DFT results

LDA run on AsNbO4 in I41/a finished: effective mass of electrons = 0.72 m_0